First-principles data

A Ga atom (bonded to 3 N at 1.93 to 1.94 Å; 2.0 Å from the defect's centre; 3.6 Å into the GaN from the interface at the Ga face (0001) of GaN) at an N vacancy (charge +1; 4.2 Å into the GaN from the interface at the Ga face (0001) of GaN) in a stack of pseudomorphic Al0.25Ga0.75N on GaN(0001) was studied in HSE06 (remark: one small model of the interface; the alloy is an ordered stand-in), where its ground-state Ga partial charge from intrinsic atomic orbitals equals 0.69 e. Within r2SCAN+rVV10, a C atom (in C3H9Si; bonded to 3 H and Si; one of 3 alike) of reacted SiMe3Cl (split into C3H9Si (on O) and Cl (on In)) on hydroxylated (111) surface of bixbyite-type In₂O₃ with a bridging OH coverage of 3.4 nm⁻² (surface concentration Γ = 0.56 nm⁻²) (remark: other products may be lower) is found to have a d_C-H of 1.09 Å, a d_C-Si of 1.87 Å and a perpendicular height above the outermost heavy atom of the adsorbate-free substrate of 2.4 Å. Interstitial Fe in monoclinic HfO2 (P21/c) (net spin 3 μB at charge +1 and 2 μB at charge 0) was studied in r2SCAN (remark: the carrier changes its orbital on the way; one vibration describes it poorly; such barriers missed their lab check, and real ones can be far lower), where its E_b (Marcus), electron capture, q = +1 equals 0.00 eV. An O atom (bonded to 1 In, 2 Ga and 1 Zn; to 1 In and 2 Ga without the defect; 3.10 Å from the defect) at an O vacancy with one H 2.3 Å away (charge -1; as H on metal; the missing O was bonded to 1 In and 2 Ga; the metals nearest to the vacant site are Ga at 1.5 Å, Zn at 1.6 Å, Zn at 2.3 Å, Ga at 2.5 Å and Ga at 3.0 Å) in non-crystalline InGaZnO₄ was studied in r2SCAN (remark: such values missed their lab check; a learned potential made the glass; metals trap two of the electrons, and in HSE06 such forms are almost never as stable as charge +1), where its ¹⁷O quadrupole coupling C_Q (eQV_zz/h) equals 3.35 MHz and its asymmetry η_Q of the quadrupole coupling tensor equals 0.43. A Si atom (in a molecule with no bond to the surface; bonded to 2 N and 2 C) of intact adsorbed SiMe2(NMe2)2 on Ru(0001) slab with H adatoms in threefold fcc sites at full monolayer coverage (surface concentration Γ = 0.99 nm⁻²) was studied in r2SCAN ΔSCF on r2SCAN+rVV10 geometries (remark: not checked against measurements; at best metastable, as a reacted form is lower), where its initial-state part of the Si 2p3/2 shift (relative to Si bonded to 2 N and 2 C in gaseous SiMe2(NMe2)2, after adding the adsorbate-free surface's work function) equals 1.15 eV. Within r2SCAN on HSE06 geometries, F on O's site next to N on O's site in HfSiO4 (I41/amd) (charge -1, spin 1/2, about Cs symmetry, nucleus: O with 1 Si at 1.65 Å and 2 Hf at 2.08 to 2.25 Å, 1.65 Å from the atom with the most spin, mean of 2 alike) (remark: this charge is never the stable one; in a test radical the isotropic part was over 25% off the all-electron value) is found to have a Fermi contact hyperfine coupling a_iso of ¹⁷O of -35.5 MHz and a ¹⁷O anisotropic hfi parameter (A∥ − a)/2 of -6.98 MHz. Within binary-encounter-Bethe (BEB) theory on G0W0 levels//ωB97X-D3(BJ), gaseous BCl2(O2CH) (name: dichloro(formato)borane) (remark: not checked against measurements) is found to have an electron-impact total ionization cross section (TICS) at 100 eV of 12.5 Å², an electron-impact total ionization cross section (TICS) at 200 eV of 10.2 Å², an electron-impact total ionization cross section (TICS) at 500 eV of 6.13 Å² and an electron-impact total ionization cross section (TICS) at 1000 eV of 3.74 Å². gaseous ClF (name: chlorine monofluoride) was studied in binary-encounter-Bethe (BEB) theory on G0W0 levels//ωB97X-D3(BJ) (remark: not checked against measurements), where its electron-impact total ionization cross section (TICS) at 200 eV equals 3.63 Å², its electron-impact total ionization cross section (TICS) at 500 eV equals 2.25 Å² and its electron-impact total ionization cross section (TICS) at 1000 eV equals 1.39 Å². The reaction O-SnMe(NMe2)2* + O3 → O-Sn(NMe2)2(OOOMe)* (oxidant's insertion; following O-H* + SnMe(NMe2)3 → O-SnMe(NMe2)2* + HNMe2; the grafted Sn is bonded to one O of the surface) on α-cristobalite SiO2(101) with 4.9 single silanols per nm² (1.63 nm² cell) was studied in transition-state theory on r2SCAN+rVV10 (remark: not checked against measurements; a spin crossing wasn't calculated; a structure isn't fully relaxed; its electronic state is in doubt; one determinant describes ozone poorly), where its log10 r (r in s⁻¹ per free site), from the gas phase at 1 Torr and 300 °C equals 3.4 and its log10 r (r in s⁻¹ per free site), from the gas phase at 1 Torr and 400 °C equals 3.2. Within r2SCAN with half a core hole, the O atom (of those within 4 Å) whose 1s level changes most at an O vacancy (charge 0) in In-Ga-Zn oxide (amorphous, 5:1:6 metal atomic ratio) (remark: such values missed their lab check; a learned potential made the glass; some sites may ionize in a larger cell; some sites include a lasting rearrangement of the glass) is found to have an O K-edge absorption onset averaged over the 5 sites bonded to 1 In and 3 Zn (0.25 Mb threshold, 1 eV broadening, calibrated to the measured ZnO peak) of 531.43 eV, a centre of gravity of the oxygen K-edge absorption spectrum over 528–548 eV, with 1 eV broadening and calibration to the measured peak of ZnO, averaged across 26 sites of 538.47 eV, a lowest O K-edge XAS centroid among 26 sites (528–548 eV window, 1 eV broadening, aligned to the experimental peak of ZnO) of 537.80 eV, a center of gravity of the O K-edge absorption spectrum between 528 and 548 eV (broadened by 1 eV, calibrated against the measured peak of ZnO, highest of 26 sites) of 538.96 eV, a site-to-site variation (1σ) in the O K-edge XAS centroid energy across 26 sites of 0.29 eV and a normalized first moment of the O K-edge XAS (528 to 548 eV, 1 eV broadening, aligned to the measured ZnO peak), averaged across the 3 sites with bonds to 1 Ga and 3 Zn of 538.79 eV. An O atom (neighbours Ga at 1.85 Å (which has 3 O), Ga at 1.92 Å (5 O), In at 2.30 Å (5 O); 2.5 Å from the defect) at an O vacancy with one H 2.3 Å away (charge 0; as H on metal; the missing O was bonded to 2 In and 1 Ga; the metals nearest to the vacant site are Ga at 1.7 Å, In at 1.8 Å, In at 2.5 Å, Ga at 2.9 Å and Zn at 3.1 Å) in In-Ga-Zn oxide (amorphous, 2:3:1 metal atomic ratio) was studied in HSE06 on r2SCAN geometries (remark: not checked against measurements; a learned potential made the glass; this form is never the stable one in HSE06), where its contact hyperfine parameter for O-17 equals -38.2 MHz, its ¹⁷O hyperfine tensor eigenvalue closest to zero equals -31.7 MHz, its ¹⁷O HFC tensor principal value of intermediate magnitude equals -32.1 MHz and its principal ¹⁷O hyperfine coupling constant of largest magnitude equals -50.9 MHz. An O atom (bonded to 3 Ga and 1 Zn; 3.70 Å from the defect) at an O vacancy (charge 0; the missing O was bonded to 2 Ga and 1 Zn; nearest metals Zn at 1.5 Å, Ga at 1.6 Å, Ga at 1.8 Å, Ga at 3.1 Å and Ga at 3.3 Å) in amorphous gallium zinc oxide with an atomic Ga:Zn ratio of 2:1 was studied in r2SCAN (remark: not checked against measurements; a learned potential made the glass; with the core hole its sign may differ), where its O 1s binding energy shift without final-state effects, relative to the O average in the defect-free film equals 0.88 eV and its O 1s BE shift (initial state only, same atom, defective minus pristine) equals -0.32 eV. Within HSE06 on r2SCAN geometries, crystalline GaAs (F-43m) containing 6.25 Sn_As impurities per hundred As sites (1.4×10²¹ cm⁻³) (periodic dopants in charge state q = 0, undoped lattice parameters from r2SCAN, w/o SOC) (remark: this method missed its lab check; the mass is rough, as the band is strongly mixed) is found to have an optical (conductivity) effective mass of holes of 0.413 m_0 and an unscreened free-carrier plasma energy of 2.14 eV. a Si dangling bond (backed by two Si and one O) near the interface of HfSiO4 on Si(001) (0.7 Å into the Si from interface 1, the upper (001) face of Si against HfSiO4, total charge 0, reaction: among the atoms of Si• + HCl, a step that breaks O-Hf and O-H and forms Si-H and Si-Cl) was studied in r2SCAN (remark: one path at one site in one model; the start was held apart, and is no minimum; not checked against measurements), where its energy of the reaction-path starting point relative to the neutral dangling bond and HCl at infinite separation equals 0.64 eV. The Al-Ti pair (Al on Mo's site and Ti on Mo's site) in Mo (Im-3m) (108-site supercell, 3.10 Å apart, on lattice sites 3.15 Å apart, sharing 4 host neighbours) was studied in r2SCAN (remark: this method missed its lab check on indium's pairs in Cu and Ag), where its binding energy of the complex (positive if association is favoured) equals -0.112 eV. Within LAK with a full core hole on r2SCAN geometries, an O atom (neighbours Zn at 1.91 Å (which has 4 O), Zn at 1.91 Å (4 O), Zn at 1.96 Å (4 O), Zn at 2.30 Å (5 O); 2.58 Å from the defect) at an O vacancy (charge +2; the missing O was bonded to 1 In and 2 Zn; nearest metals Zn at 2.2 Å, Zn at 2.3 Å, In at 2.4 Å, Zn at 3.1 Å and In at 3.1 Å) in In-Ga-Zn oxide (amorphous, 2:1:3 metal atomic ratio) (broadening = 1 eV, energy calibrated to expt. ZnO peak) (remark: such values missed their lab check; a learned potential made the glass) is found to have a X-ray absorption onset E_onset at the O K edge (0.25 Mb criterion) of 530.89 eV, a center of mass of the O K-edge XAS spectrum between 528 and 548 eV of 538.69 eV, an O K-edge XAS peak position (1st of 3 peaks) of 534.7 eV, a position of the 2nd of 3 oxygen K-edge absorption peaks of 537.4 eV and an oxygen K-edge NEXAFS peak position (3rd peak out of 3) of 542.3 eV.